| Crystal | Symmetry | Theory | Remark | Energy of mixing from SrTiO3 and SrHfO3 in the I4/mcm structure [meV/atom] |
|---|---|---|---|---|
| TiHfSr$_2$O$_6$ | I4/m | GGA-PBE | doubtful: the cell and its end members may not have kept one structure | 8.661 |